Calculated properties

According to rev-vdW-DF2//r2SCAN+rVV10, the reaction Mg* + 2 F* + 2 CH3CN(g) → Mg vacancy + MgF2(CH3CN)2(g) at a top Mg atom (originally bonded to 5 F) on (110)-oriented MgF₂ surface (1.58 nm² supercell) (remark: not checked against measurements) has an overall reaction energy per atom removed of 3.77 eV.
According to optB88-vdW//rev-vdW-DF2, the reaction SiH3CH3* → SiH2CH3* + H* on Si-terminated tetragonal WSi2(112) precovered with 18.5 W per nm² (1.24 nm² cell) (remark: the same calculation in rev-vdW-DF2 missed its lab check on clean surfaces' barriers; the barrier may be far too high, as the path may not begin at the reactant's lowest pose; the layer is metastable; the barrier may be far too high, as the top wasn't joined to the reactant; no saddle, as the path falls straight to the products) has an Ea,app along the proposed path (gas-phase reactant as reference) of -2.22 eV.